Calculated properties

* clean (100) surface of TiN, reaction [C6H5N]H* + AlHMe2 → [C6H5N]AlHMe* + CH4 (AlHMe2 = hydridodimethylaluminium) at a full inhibitor layer of aniline (bound by aniline → C6H6N* + ½ H2; 4.5 per nm²), surface cell area 1.78 nm²: r2SCAN+rVV10 (remark: not checked against measurements) energy change of reaction from isolated reactants to adsorbed products -1.27 eV, reaction energy including product desorption, relative to the separated reactants -1.37 eV
* bare Cu(100), reaction Ru(EtCp)2 → C14H17Ru* + H* (by C-H scission; Ru(EtCp)2 = bis(ethylcyclopentadienyl)ruthenium) at a full inhibitor layer of butanethiol (bound by BuSH → C4H9S* + ½ H2; 5.9 per nm²), less one molecule per cell,, 1.01 nm² cell: r2SCAN+rVV10 (remark: not checked against measurements; a surface atom is drawn up, over an unknown barrier; the reference layer relaxed to a lower form) energy change of reaction from isolated reactants to adsorbed products 1.06 eV
* clean ruthenium (0001) surface, reaction Ru(tmm)(CO)3 → Ru(tmm)(CO)2* + CO* (Ru(tmm)(CO)3 = tricarbonyl(trimethylenemethane)ruthenium) at a full inhibitor layer of (tert-butyl)(dimethylamino)dimethylsilane (bound by SiMe2(tBu)(NMe2) → SiC8H20N* + ½ H2; 1.9 per nm²), less one molecule per cell,, surface cell area 1.57 nm²: rev-vdW-DF2//r2SCAN+rVV10 (remark: not checked against measurements) energy change of reaction from isolated reactants to adsorbed products -3.48 eV
* clean molybdenum (110) surface, reaction Si(OH)(OtBu)3 → Si(OtBu)3* + OH* (Si(OH)(OtBu)3 = tris(tert-butoxy)(hydroxy)silane) at a full inhibitor layer of (dimethylamino)trimethylsilane (bound by SiMe3(NMe2) → SiC5H14N* + ½ H2; 2.0 per nm²), surface cell area 1.54 nm²: rev-vdW-DF2//r2SCAN+rVV10 (remark: not checked against measurements; a product has no bond to the surface, and might desorb; other bonds change too; the inhibitors move aside, over an unknown barrier) energy change of reaction from isolated reactants to adsorbed products -1.25 eV
* amorphous MoO<sub>3</sub> surface bearing 4.1 OH groups per square nanometer, a model of the native oxide on Mo metal, reaction RuCp2 → C10H9Ru* + H* (by C-H scission, and then H2O leaves to the gas, taking the surface's OH with it; RuCp2 = bis(cyclopentadienyl)ruthenium), surface cell area 1.46 nm²: rev-vdW-DF2//r2SCAN+rVV10 (remark: not checked against measurements; a structure isn't fully relaxed; one patch of a glass that a learned potential made; the path was followed in a higher electronic state) energy change of reaction from isolated reactants to adsorbed products -0.84 eV, product desorption energy 1.61 eV
* Si(100)-(2×1), with one H on each dimer atom, carrying the product of Si-H* + Ru(dmpd)2 → Si-Ru(dmpd)* + Hdmpd (with further changes of bonds), reaction RuH(dmpd)* + H2 → RuH2* + Hdmpd, surface cell area 1.18 nm²: HSE06-D3(BJ)//r2SCAN+rVV10 (remark: not checked against measurements; other bonds change too; the precursor's own reaction is doubtful) energy change of reaction from isolated reactants to adsorbed products -0.09 eV, reaction energy including product desorption, relative to the separated reactants 1.59 eV, product desorption energy 1.68 eV
* (101)-oriented α-cristobalite SiO<sub>2</sub> capped with 4.9 Cl atoms per nm² of surface, reaction MoOCl4 → MoOCl4* (with its Mo=O added across a bond of the surface's Si, which opens), surface cell area 1.63 nm²: HSE06-D3(BJ)//r2SCAN+rVV10 (remark: not checked against measurements) energy change of reaction from isolated reactants to adsorbed products 1.55 eV
* clean (100) surface of TiC, reaction MoOCl4 → MoOCl3* + Cl*, surface cell area 1.21 nm²: RPBE//r2SCAN+rVV10 (remark: not checked against measurements) energy change of reaction from isolated reactants to adsorbed products -1.66 eV
* native-oxide model for ruthenium consisting of a disordered RuO<sub>2</sub> layer on Ru(0001) with 3.8 OH per square nanometre, reaction O-H* + Ru(EtCp)2 → O-Ru(EtCp)* + EtCpH (Ru(EtCp)2 = bis(ethylcyclopentadienyl)ruthenium) at a full inhibitor layer of pyridine (bound by pyridine → pyridine*; 1.9 per nm²), surface cell area 1.57 nm²: rev-vdW-DF2//r2SCAN+rVV10 (remark: not checked against measurements; its electronic state is in doubt; one patch of a glass that a learned potential made; the reference layer relaxed to a lower form) energy change of reaction from isolated reactants to adsorbed products 0.47 eV
* β-Si3N4(0001) with 6.0 OH and 6.0 NH per nm², carrying the product of Ru(chd)(CO)3 → Ru(chd)(CO)2* + CO, reaction Ru(chd)(CO)2* + H2 → RuH(CO)2(chd·H)* (and then RuC8H10O2 leaves to the gas), surface cell area 1.50 nm²: HSE06-D3(BJ)//r2SCAN+rVV10 (remark: not checked against measurements; the reference surface relaxed to a lower form; the slab has a lower form) energy change of reaction from isolated reactants to adsorbed products -0.76 eV, reaction energy including product desorption, relative to the separated reactants 0.10 eV, product desorption energy 0.86 eV
* a-Al<sub>2</sub>O<sub>3</sub> with an OH site density of 7.2 sites/nm², reaction O-H* + MoCl5 → O-MoCl4* + HCl at a full inhibitor layer of octylphosphonic acid (bound by OctPO3H2 → OctPO3H2*; 4.5 per nm²), less one molecule per cell,, surface cell area 1.11 nm²: HSE06-D3(BJ)//r2SCAN+rVV10 (remark: not checked against measurements; a product has no bond to the surface, and might desorb; a surface atom is drawn up, over an unknown barrier; one patch of a glass that a learned potential made; the reference layer relaxed to a lower form; the slab has a lower form) reaction energy including product desorption, relative to the separated reactants -0.92 eV
* amorphous HfO2 with 6.7 OH per nm², reaction O-[C6H12BO2]* + Hf(NMe2)4 → O-Hf(NMe2)3* + [C6H12BO2]NMe2 (Hf(NMe2)4 = tetrakis(dimethylamido)hafnium) at a full inhibitor layer of pinacolborane (bound by HBpin + H* → BC6H12O2* + H2; 3.3 per nm²), less one molecule per cell,, 1.19 nm² cell: ωB97M-V//r2SCAN+rVV10 (remark: not checked against measurements; one patch of a glass that a learned potential made) energy change of reaction from isolated reactants to adsorbed products -0.59 eV, reaction energy including product desorption, relative to the separated reactants -0.31 eV
* hydroxylated m-ZrO<sub>2</sub>(-111) surface (4.5 bridging OH/nm²), reaction C2H5O* + H2O → EtOH + OH* at a full inhibitor layer of ethanol (bound by EtOH + OH* → C2H5O* + H2O; 4.5 per nm²), surface cell area 1.33 nm²: r2SCAN+rVV10 (remark: this method missed its lab check on layers' densities and losses; other bonds change too) reaction energy including product desorption, relative to the separated reactants 0.30 eV, product desorption energy 0.69 eV
* clean cobalt (0001) surface, reaction Mo(NtBu)2(NMe2)2 → Mo(NtBu)(NMe2)2* + NtBu* (Mo(NtBu)2(NMe2)2 = bis(tert-butylimido)bis(dimethylamido)molybdenum), surface cell area 1.47 nm²: RPBE//r2SCAN+rVV10 (remark: not checked against measurements) adsorbed-product state energy with respect to the isolated reactants (with annealing of the surface) 0.43 eV
* Cu2O(100) with 5.6 bridging OH per nm² (a model of copper's native oxide), carrying the product of O-H* + MoF6 → O-MoF5* + HF, reaction MoF5* + H2 → MoHF4* + HF, 1.43 nm² cell: optB88-vdW//r2SCAN+rVV10 (remark: not checked against measurements; the precursor's own reaction is doubtful) energy change of reaction from isolated reactants to adsorbed products 1.07 eV
* OH-terminated wurtzite ZnO(0001) with a bridging hydroxyl density of 5.6 nm⁻², reaction Hf(NEtMe)4 → Hf(NEtMe)3* + NEtMe* (with further changes of bonds; Hf(NEtMe)4 = tetrakis(ethylmethylamido)hafnium), surface cell area 1.08 nm²: r2SCAN+rVV10 (remark: not checked against measurements; other bonds change too; the polar slab has an unscreened field) adsorbed-product state energy with respect to the isolated reactants (with annealing of the surface) -3.84 eV